DFT results

Within DFT-PBE, Pd4Ga (I4/m) is found to have a shear modulus of 27 GPa and a Young's modulus of 77 GPa.
ScNiSn (Pnma) was studied in DFT-PBE, where its energy of formation equals -0.63 eV per atom.
Nb₂CS MAX phase (P6₃/mmc) was studied in DFT-PBE, where its volume equals 13.8 Å³ per atom.
Within DFT-HSE06, YAlF₆ (Fm3̄m) is found to have a computed band gap of 9.56 eV.
Na₂Pt₂In (P3̄m1) was studied in DFT-r2SCAN, where its energy of formation equals -0.37 eV per atom.
Within DFT-PBE, Gd₃GaS₆ (P2₁/c) is found to have a computed band gap of 1.18 eV.
Within DFT-r2SCAN, CaBe₄O₅ (Cmc2₁) is found to have an energy of formation of -2.89 eV per atom.
Fe5CoGe6 (P2/m) was studied in DFT-r2SCAN, where its volume equals 14.5 Å³ per atom.
Within DFT-HSE06, Li₃BiO₃ (R3̄) is found to have a computed least direct gap of 4.36 eV.
Within DFT-r2SCAN, GdHfSn (Pnma) is found to have a bulk modulus of 82 GPa.
KNaO (P4/nmm) was studied in DFT-r2SCAN, where its density equals 2.48 g/cm³ and its cohesive energy equals 2.81 eV/atom.
Within r2SCAN+rVV10, Li5BO4 (Cmcm) is found to have a net moment of 0.00 μB per atom.
AgAl₃Te₅ (Cm) was studied in DFT-HSE06, where its energy of formation equals -0.49 eV per atom.
Within PET-OMat, harmonic (on a structure that the potential relaxed and DFT didn't), Rb₂FeO(PO₄) (Cc) is found to have a lowest optical phonon at Γ (negative if imaginary) by a learned potential of 28 cm⁻¹, a highest phonon at Γ without the LO shift by a learned potential of 1101 cm⁻¹, a lowest phonon among the waves that double the cell (negative if imaginary) by a learned potential of -33 cm⁻¹, a most imaginary phonon (negative, or 0 if there is none) by a learned potential of -33 cm⁻¹ and a top of the phonon spectrum by a learned potential of 1128 cm⁻¹.
Within r2SCAN+rVV10, K₂NaBi (P6₃/mmc) is found to have a shear modulus of 9.9 GPa and a Young's modulus of 24.3 GPa.
Within r2SCAN+rVV10, lanthanum fluorosulfide (LaSF) (P4/nmm) is found to have a net moment of 0.00 μB per atom.
Al₂Nb₇O₁₁ (P3̄m1) was studied in DFT-r2SCAN, where its volume equals 11.4 Å³ per atom.
CsRb₂K₂Br₅ (Immm) was studied in PBEsol, harmonic, where its lowest optical phonon at Γ (negative if imaginary) by PBEsol equals 31 cm⁻¹, its highest phonon at Γ without the LO shift by PBEsol equals 127 cm⁻¹, its lowest phonon among the waves that double the cell (negative if imaginary) by PBEsol equals 14 cm⁻¹, its most imaginary phonon (negative, or 0 if there is none) by PBEsol equals 0 cm⁻¹, its top of the phonon spectrum by PBEsol equals 147 cm⁻¹ and its mean phonon frequency by PBEsol equals 72 cm⁻¹.
Hg₂SbTe (C2/m) was studied in DFT-r2SCAN, where its energy of formation equals -0.05 eV per atom.
HgWF6 (R-3) (no spin) was studied in r2SCAN+rVV10, where its volume equals 17.9 Å³ per atom.
KP2O5F (P1) was studied in DFT-r2SCAN, where its computed band gap equals 5.94 eV.
RbCu₂F₅ (Pmc2₁) was studied in DFT-r2SCAN, where its density equals 3.76 g/cm³, its energy above competing phases equals 100 meV/atom and its cohesive energy equals 3.69 eV/atom.
cesium hexafluorobromate (CsBrF₆) (R3̄) was studied in DFT-r2SCAN, where its energy of formation equals -1.59 eV per atom.
La₂Ag₂Zn (P4/mbm) was studied in DFT-r2SCAN, where its volume equals 26.2 Å³ per atom.
Within DFT-r2SCAN, BaSrS₄ (C2) is found to have an energy of formation of -1.64 eV per atom.
Within DFT-HSE06, barium hexafluorotitanate (BaTiF₆) (R3̄m) is found to have a computed least direct gap of 6.95 eV, a density of 4.25 g/cm³ and an energy above competing phases of -97 meV/atom.
Within DFT-r2SCAN, LuZrHgGa₂ (P4/mbm) (spin polarization neglected) is found to have a density of 10.05 g/cm³, a cohesive energy of 3.77 eV/atom and a states at Fermi level of 0.518 per eV per atom.
Within DFT-r2SCAN, EuZr₂NbN₄ (P6₃/mmc) is found to have a shear modulus of 145 GPa and a Young's modulus of 356 GPa.
As measured, CuSeO4 (Pnma) has an ordered moment of 0.9 μB (for Cu, 7.2 K). copper selenate (CuSeO₄) (Cmcm) was studied in DFT-r2SCAN, where its largest atomic moment equals 0.70 μB, its magnetisation equals 0.00 T and its lead of parallel spins over the best other order equals -11 meV per magnetic atom.
Within r2SCAN+rVV10, HgCdSe2 (P3221) is found to have an energy of formation of -0.46 eV per atom.
Within DFT-r2SCAN, YPt2In (Fm-3m) is found to have a shear modulus of 22 GPa and a Young's modulus of 63 GPa.
NiCo₃ScO₈ (C2/m) was studied in r2SCAN+U, where its largest atomic moment equals 1.70 μB and its lead of parallel spins over the best other order equals -17 meV per magnetic atom.